Simulation summary

Formula	Symmetry	Method	Result
CaSnPbTe3	Imm2	GGA-PBEsol	hole conductivity effective mass (directional harmonic mean) 0.128 m_0; Hill-averaged shear modulus G_H 24.97 GPa; isotropic Young's modulus in the Voigt–Reuss–Hill (VRH) scheme 63.00 GPa; ν (Hill average) 0.262; longitudinal sound velocity v_l (polycrystalline) 3.464 km s⁻¹
TbOF	P4/nmm	HSE	magnetic moment 2.00 Bohr magnetons per atom